Calculated properties

GaN (gallium(III) nitride), F–Mn complex (Fᵢ–Mn(Ga)), charge -1, spin 2, about Cs symmetry, nucleus: Ga with 4 N at 1.89 to 1.96 Å, 3.23 Å from the atom with the most spin, mean of 2 alike by HSE06 (remark: the isotropic part lacks core polarization) => principal ⁶⁹Ga hyperfine value (smallest in size) 7.69 MHz, principal ⁶⁹Ga hyperfine value (middle in size) 8.53 MHz, principal ⁶⁹Ga hyperfine value (largest in size) 10.3 MHz
beta-Ga2O3 (C2/m), Be on Ga's site next to C on O's site, charge 0, spin 1/2, on the Ga site with 4 O at a mean 1.84 Å and the O site with 3 Ga at a mean 1.87 Å, about C1 symmetry, nucleus: Ga with 4 O at 1.83 to 1.87 Å, 4.75 Å from the atom with the most spin by HSE06 (remark: this charge is never the stable one; the isotropic part lacks core polarization) => principal ⁶⁹Ga hyperfine value (smallest in size) 20.1 MHz, principal ⁶⁹Ga hyperfine value (middle in size) 20.3 MHz, principal ⁶⁹Ga hyperfine value (largest in size) 24.2 MHz
AlN (aluminium nitride), N–Ga complex (Nᵢ–Ga(Al)), charge +1, spin 1, about Cs symmetry, nucleus: Ga with 4 N at 1.89 to 1.96 Å, part of the defect, 1.96 Å from the atom with the most spin by HSE06 (remark: the isotropic part lacks core polarization) => principal ⁶⁹Ga hyperfine value (smallest in size) 32.5 MHz, principal ⁶⁹Ga hyperfine value (middle in size) 33.0 MHz, principal ⁶⁹Ga hyperfine value (largest in size) 65.8 MHz
GaAs (gallium(III) arsenide), N–Ga complex (N(As)–Ga(As)), charge -1, spin 1/2, about C1 symmetry, nucleus: Ga with 4 Ga at 2.38 to 2.50 Å, part of the defect and with the most spin by HSE06 (remark: the isotropic part lacks core polarization) => principal ⁶⁹Ga hyperfine value (smallest in size) 95.0 MHz, principal ⁶⁹Ga hyperfine value (middle in size) -141 MHz, principal ⁶⁹Ga hyperfine value (largest in size) -143 MHz
InGaZnO₄ (indium gallium zinc oxide) (P2/m), Ga-site Tc, Ga and Zn ordered in rows, charge 0, spin 2, about Cs symmetry, nucleus: Ga with 5 O at 1.84 to 2.23 Å, 3.41 Å from the atom with the most spin, mean of 2 alike by HSE06 (remark: the isotropic part lacks core polarization) => principal ⁶⁹Ga hyperfine value (smallest in size) 28.4 MHz, principal ⁶⁹Ga hyperfine value (middle in size) 29.0 MHz, principal ⁶⁹Ga hyperfine value (largest in size) 32.4 MHz
monoclinic zirconium oxide (P2₁/c), Zr-site Ga, charge +1, spin 1, about C1 symmetry, nucleus: Ga with 5 O at 1.89 to 2.13 Å, part of the defect, 2.13 Å from the atom with the most spin by HSE06 (remark: a lower, rearranged state exists; the isotropic part lacks core polarization) => principal ⁶⁹Ga hyperfine value (smallest in size) -46.7 MHz, principal ⁶⁹Ga hyperfine value (middle in size) -47.9 MHz, principal ⁶⁹Ga hyperfine value (largest in size) -48.8 MHz